DFT results

## Pna2₁ BiInO₃(110)/Fd-3m Ge(100) heterointerface, lattice match 2
r²SCAN+rVV10 with HSE06 band edges results
valence offset (film less substrate): -2.07 eV
conduction offset (film less substrate): 1.10 eV

## F-43m GaAs(110) on Fm-3m ThO2(110)
r²SCAN+rVV10 with HSE06 band edges results
valence offset (film less substrate): 3.57 eV
conduction offset (film less substrate): -1.16 eV

## C2/c LiTa₃O₈(110)/P2/c InTaO₄(110) heterointerface
r²SCAN+rVV10 with HSE06 band edges results
valence offset (film less substrate): -0.213 eV
conduction offset (film less substrate): -0.667 eV

## Pnma YCrO3(100) on Fd-3m Si(110), fit 2
r²SCAN+rVV10 with HSE06 band edges results
valence offset (film less substrate): -2.40 eV
conduction offset (film less substrate): 0.916 eV

## P-3m1 BaMg₂Sb₂(0001)/F-43m ZnTe(111)A heterointerface, lattice match 3
r²SCAN+rVV10 with HSE06 band edges results
valence offset (film less substrate): 0.280 eV
conduction offset (film less substrate): -0.588 eV

## P6₃mc BeO(10-10)/Pnma SrCaSn(001) heterointerface
r²SCAN+rVV10 with HSE06 band edges results
valence offset (film less substrate): -5.44 eV
conduction offset (film less substrate): 3.53 eV

## P-3m1 Sm₂O₂S(0001)/P6₃mc ZnO(0001)A heterointerface
r²SCAN+rVV10 with HSE06 band edges results
remark: 4f levels left out
valence offset (film less substrate): 0.943 eV
conduction offset (film less substrate): 2.35 eV

## P2₁/c Ag₂SiS₃(10-1)/P6₃/mmc MoSe₂(0001) heterointerface
r²SCAN+rVV10 with HSE06 band edges results
valence offset (film less substrate): -0.815 eV
conduction offset (film less substrate): 0.291 eV

## R-3m Ca₂Pt₃O₈(0001)/Fm-3m Rb₂Te(111) heterointerface
r²SCAN+rVV10 with HSE06 band edges results
valence offset (film less substrate): -0.532 eV
conduction offset (film less substrate): -0.0911 eV

## F-43m ZnSe(110)/I-42d AgGaSe₂(101) heterointerface
r²SCAN+rVV10 with HSE06 band edges results
valence offset (film less substrate): -0.318 eV
conduction offset (film less substrate): 0.635 eV

## P4/nmm SrTiN₂(001)/Pm-3m SrTiO₃(100) heterointerface
r²SCAN+rVV10 with HSE06 band edges results
valence offset (film less substrate): 1.24 eV
conduction offset (film less substrate): -0.179 eV

## P31c Si₃N₄(10-10)/I4₁/a HfGeO₄(103) heterointerface
r²SCAN+rVV10 with HSE06 band edges results
valence offset (film less substrate): 1.54 eV
conduction offset (film less substrate): 1.44 eV